Calculated properties

[DFT (r2SCAN)] iridium monosilicide (space group Pnma), vacancy-mediated Cd diffusion, replacing silicon, paired with a silicon vacancy, b the shortest and c the longest axis (remark: not checked against measurements; an upper bound; activation energies built on it missed their lab check): E_m along [010] = 1.44 eV, upper-bound migration barrier for diffusion in the (001) plane = 2.16 eV, E_m (3D), upper bound = 2.43 eV, E_saddle,max (solute hops) − E_min (solute–vacancy pair) = 0.44 eV
[DFT (r2SCAN)] rock salt AlN with C on 4.17% of the anion sites and O on 4.17% of the anion sites, stress-free, Al48C2N44O2 cell (remark: the same calculation in r2SCAN+rVV10 missed its lab check): energy relative to the wurtzite phase = 333.2 meV per formula unit
[ωB97M-V/C-PCM//B3LYP-D4] aqueous oxidation of the Si-Si bond of SiH-Si at a corner of a ten-atom cage cut from silicon and capped with H, as on a (111) face (a cluster model of silicon) by peracetic acid with HF, 3 more explicit waters, c(etchant) = 1 mol/L, etchant preassembled, oxidation in multiple steps (remark: this method missed its lab check; in ωB97M-V/SMD it lies below a neighboring minimum, so is no barrier from that side): G(TS1) − G(separated reactants) for Si–O bond formation with H transfer at 25 °C = 115.8 kJ mol⁻¹
[LAK on r2SCAN geometries] amorphous Ga-Zn oxide (Ga:Zn = 1:5), Zn atom (bonded to 5 O at 2.01 to 2.18 Å), defect-free, quenched sample 4 (remark: such values missed their lab check; a learned potential made the glass): ⁶⁷Zn C_Q = 14.8 MHz
[RPBE//rev-vdW-DF2] reaction Ir(EtCp)(cod)* → Ir(cyclo[CCH2CH2CHCHCH2CH2CH])(EtCp)* + H* on Ir(211) precovered with 5.5 H per nm², 1.82 nm² cell, cod: 1,5-cyclooctadiene (remark: the barrier may be far too high, as the path may not begin at the reactant's lowest pose; any barrier to entering the layer is left out): transition-state energy relative to the gas-phase reactant = 1.56 eV
[HSE06 on r2SCAN geometries] amorphous InZnO_x (In/Zn = 1/2), In atom (bonded to 6 O; 3.96 Å from the defect) at an O vacancy (charge +2; the missing O was bonded to 2 In and 2 Zn; nearest metals Zn at 2.2 Å, Zn at 2.7 Å, In at 2.8 Å, In at 3.0 Å and Zn at 3.1 Å) (remark: such values missed their lab check, which had only other elements; a learned potential made the glass): quadrupole coupling constant C_Q of ¹¹⁵In = 159 MHz
[DFT (PBEsol)] Si(100)-(2×1)-H phase with all dimers doubly occupied as H–Si–Si–H, band of the bend of CH bonded to two C (the 9th highest in wavenumber of 9 such; one mode per cell) at the reacting site after the step Si-H* + SiPh(OMe)3 → Si-SiPh(OMe)2* + MeOH, 1.2 nm² supercell (remark: not checked against measurements; the product may have lower forms): IR intensity per cell with the field normal to the surface = 15 km/mol
[HSE06 ΔSCF on r2SCAN+rVV10 geometries] hydroxylated (-111) surface of monoclinic ZrO2 with 4.5 bridging OH groups per nm², C atom (in C4H11N2Zr; bonded to 3 H and N; one of 3 alike) of the adsorbed product of the step O-Zr(NMe2)3* → O-Zr(NMe2)(NMeCH2)* + HNMe2 (earlier: Zr(NMe2)4 binds at O-H and loses NMe2 as HNMe2), surface coverage 0.75 nm⁻² (remark: its lab check passed, but had no case like this; the product may have lower forms): C 1s BE (vs. E_vac of the adsorbate-free surface, one-point calibration to experiment) = 290.14 eV
[RPBE//rev-vdW-DF2] AlCl3* → AlCl2* + Cl* on Al/Ni-terminated NiAl(110) with 3.7 Cp/nm² preadsorbed, 1.64 nm² surface supercell (remark: the saddle has no imaginary mode on a rigid slab; any barrier to entering the layer is left out): transition-state energy relative to the gas-phase reactant = 1.60 eV
[harmonic transition-state theory on RPBE//rev-vdW-DF2] the reaction AlF2* → AlF* + F* on Al-terminated D023-ZrAl3(110): 200 °C forward rate constant, log10(k/s⁻¹) = 7.7, 300 °C forward rate constant, log10(k/s⁻¹) = 8.7, 400 °C forward rate constant, log10(k/s⁻¹) = 9.4, lg(k_rev/s⁻¹) at 300 °C, site-normalised, unit coverages = 10.9
[binary-encounter-Bethe (BEB) theory on G0W0 levels//ωB97X-D3(BJ)] gaseous AlMe3(NMe3), name: trimethyl(trimethylamine)aluminium (remark: not checked against measurements): total electron ionization cross section at 10 eV = 0.294 Å², total electron ionization cross section at 12 eV = 1.17 Å², total electron ionization cross section at 15 eV = 3.79 Å², total electron ionization cross section at 20 eV = 9.50 Å², total electron ionization cross section at 30 eV = 17.7 Å², total electron ionization cross section at 50 eV = 23.9 Å²
[r2SCAN with semicore states] amorphous multicomponent oxide with In, Ga and Zn cations in a mole ratio of 1:4:1, Ga atom (bonded to 4 O at 1.82 to 1.90 Å), pristine, quenched model 8 (remark: such values missed their lab check; a learned potential made the glass): gallium-71 quadrupolar coupling C_Q = -18.0 MHz
[harmonic transition-state theory on RPBE//rev-vdW-DF2] reaction N2H4* → 2 NH2* on Ru(10-15) precovered with 1.2 dmpd per nm², 1.69 nm² cell, dmpd: 2,4-dimethylpentadienyl: 200 °C forward rate constant, log10(k/s⁻¹) = 10.0, 300 °C forward rate constant, log10(k/s⁻¹) = 10.7, 400 °C forward rate constant, log10(k/s⁻¹) = 11.2, lg(k_rev/s⁻¹) at 300 °C, site-normalised, unit coverages = -12.7
[RPBE ΔSCF on r2SCAN+rVV10 geometries] uncovered (110) face of tungsten, Ru atom (bonded to 6 C, and to 4 W of the surface) of intact adsorbed Ru(EtCp)2, surface coverage 0.88 nm⁻² (remark: not checked against measurements; partly dissociated, with a bond stretched by over 18%; less sure for a transition metal in a compound): core-level Ru 3d5/2 binding-energy shift (relative to Ru bonded to 10 C in gaseous Ru(EtCp)2, after adding the adsorbate-free surface's work function) = -0.73 eV
[PBE0-D3(BJ)/SMD//B3LYP-D4] Ga–O scission by HF(aq) in a cluster model of In, Ga, Zn or Sn oxide such as IGZO or ITO (Ga(OH)2(H2O)–OZn(OH)(H2O)2), pathway with the entering group first bound to the metal, at 1 M etchant with 3 more explicit waters (remark: this method missed its lab check; the metal has fewer neighbors than in many solids, so may react far more easily than its film; the metal may hold too few waters; ωB97M-V's barriers on metals are below measured ones; forms with a further bridge, which can be much lower, were left out): overall free-energy barrier ΔG‡ (25 °C, largest climb from the reactants or any earlier minimum) = 40.7 kJ mol⁻¹, lg(k/s⁻¹) per bond from Eyring theory at 25 °C and c(etchant) = 1 mol/L = 5.7
[hybrid DFT (HSE06)] hafnon (hafnium(IV) silicate), nearest-neighbor Ti_Hf–Va_O pair, charge -2, spin 1, about Cs symmetry, nucleus: Si with 4 O at 1.58 to 1.65 Å, 3.16 Å from the atom with the most spin (remark: the isotropic part lacks core polarization): eigenvalue of A(²⁹Si) closest to zero = -5.21 MHz, ²⁹Si principal hyperfine coupling constant (intermediate in magnitude) = -5.66 MHz, largest-magnitude principal component of A(²⁹Si) = -6.88 MHz